First-principles data

r²SCAN molecular dynamics run on low-cristobalite SiO₂(101) carrying 4.9 non-geminal silanols per nm², with 2.5 HF per nm² added, one impact of a neutral 50 eV Ar atom, 0° off-normal, 0 K slab, initial line of flight 1.30 Å from O (z = 1.1 Å) and 0.26 Å from Si (z = 2.1 Å), depth z positive into the slab from the outermost host atom (remark: one trajectory, not a mean) finished: potential energy gain after 302.3 fs = 16.76 eV, potential energy gain after 464.2 fs = 12.88 eV
r²SCAN molecular dynamics run on Si(100)-(2×1), with one H on each dimer atom, one impact of a neutral 15 eV Ar atom, incident along the normal, aimed at a point 0.1 Å from the middle of the widest gap between the top atoms, on a line that passes 1.91 Å from Si 1.2 Å below the top and 0.15 Å from Si 2.5 Å below the top, slab at 0 K, depths below the host's highest atom, negative above it (remark: one trajectory, not a mean) finished: potential energy gain after 50.3 fs = 9.36 eV, potential energy gain after 59.1 fs = 9.34 eV, potential energy gain after 142.7 fs = 12.64 eV, potential energy gain after 268.1 fs = 10.64 eV, potential energy gain after 382.5 fs = 8.06 eV, potential energy gain after 448.5 fs = 6.32 eV
r²SCAN molecular dynamics run on amorphous HfO2 with 6.7 OH per nm², then modified (OH replaced by Br: 3.3 per nm²), recoil ejection of Hf from the surface, kick along the outward normal to the Hf atom, which has 5 Hf-O and 2 Hf-Br bonds to the surface and lies 3.55 Å below the highest atom, 1.19 nm² cell at 0 K, one trajectory after a recoil of 22.43 eV (remark: may be off, as the trajectory didn't conserve energy well; a learned potential made the glass) finished: potential energy gain after 11.8 fs = 2.48 eV, potential energy gain after 22.3 fs = 5.47 eV, potential energy gain after 35.8 fs = 8.13 eV, potential energy gain after 49.3 fs = 9.34 eV, potential energy gain after 64.64 fs = 8.92 eV, potential energy gain after 80.17 fs = 10.35 eV